Calculated properties

compound & space group & theory & average volume of zirconium atoms by Bader partitioning [Å^3] & average volume of nickel atoms by Bader partitioning [Å^3] \\
\hline
Zr2Ni3 & Fdd2, No. 43 & DFT (r2SCAN) & 14.2 & 15.6 \\